{"compound": "cubic Sr4Ga6O12S", "space_group": "I-43m", "system": "+2.25% biaxial strain parallel to (001)", "method": "DFT (PBEsol)", "electron effective mass [m_e]": 0.40}
{"compound": "rhombohedral ordered Ga0.2Al0.8P0.4As0.6", "space_group": "R3m", "method": "DFT (r2SCAN)", "electron effective mass [m_e]": 0.34}